DFT results

At the optB88-vdW level, CrTiSi$_{3}$C$_{5}$ [P3m1, trigonal] shows an enthalpy of formation of 0.0 eV atom⁻¹.
According to DFT-PBEsol, CaAu$_{2}$Si$_{2}$ [I4/mmm, tetragonal] has an enthalpy of formation of -0.5 eV atom⁻¹.
According to DFT-r2SCAN, Au$_{5}$Se [P$\bar{6}$2m, hexagonal] has an enthalpy of formation of 0.2 eV atom⁻¹.
At the PET-OMat-S (machine-learned potential) level, NiPd [R$\bar{3}$m, rhombohedral] shows an enthalpy of formation of 0.0 eV atom⁻¹.
At the DFT-HSE06 level, Ni$_{5}$PdCu$_{2}$ [I4/mmm, tetragonal] (remark: doubtful) shows an enthalpy of formation of -0.1 eV atom⁻¹.
According to DFT (LDA), ZnCdAl$_{2}$I$_{8}$ [P1, triclinic] has an enthalpy of formation of -1.1 eV atom⁻¹.
According to MS2, HgZn$_{3}$STe$_{3}$ [P3m1, trigonal] (remark: doubtful: it includes the strain energy of another functional's geometry) has an enthalpy of formation of -0.3 eV atom⁻¹.
According to PET-OMat-S (machine-learned potential), InGaNSb [Pmn2$_{1}$, orthorhombic] (remark: doubtful: it relaxed to a cell whose proportions differ from the given one's by over 8%) has an enthalpy of formation of 0.0 eV atom⁻¹.
At the DFT-HSE06 level, RuCu$_{2}$Al$_{3}$ [P$\bar{3}$m1, trigonal] shows an enthalpy of formation of -0.5 eV atom⁻¹.
According to DFT-PBEsol, Ga$_{3}$Al$_{4}$Sb$_{7}$ [I$\bar{4}$m2, tetragonal] has an enthalpy of formation of -0.1 eV atom⁻¹.
According to DFT (LDA), Zr$_{2}$NbC$_{3}$ [I4/mmm, tetragonal] has an enthalpy of formation of -0.9 eV atom⁻¹.
According to DFT-r2SCAN, AgBiO$_{3}$ [C2/m, monoclinic] has an enthalpy of formation of -0.7 eV atom⁻¹.